Calculated properties

Calculations on an O atom (bonded to 2 In and 2 Zn; 3.16 Å from the defect) at an O vacancy holding one H (charge +1; as H on metal; the missing O was bonded to 1 In, 1 Ga and 1 Zn; nearest metals Zn at 2.0 Å, Ga at 2.0 Å, In at 2.5 Å, Ga at 2.7 Å and Ga at 3.1 Å) in amorphous InGaZnO4 with r2SCAN (remark: such values missed their lab check; a learned potential made the glass; the sign means little, as η is near 1) yield a quadrupole coupling C_Q of ¹⁷O of 1.51 MHz and a field-gradient asymmetry η of 0.92.
With HSE06 on r²SCAN geometries, we obtain for an O atom (bonded to 1 In and 2 Zn; 3.14 Å from the defect) at an O vacancy (charge +2; the missing O was bonded to 1 In, 2 Ga and 1 Zn; nearest metals Zn at 2.3 Å, In at 2.6 Å, Ga at 2.8 Å, Ga at 2.9 Å and Ga at 3.1 Å) in amorphous mixed oxide of indium, gallium and zinc in the atomic proportions 1:3:6 (remark: such values missed their lab check; a learned potential made the glass) a quadrupole coupling C_Q of ¹⁷O of 4.47 MHz.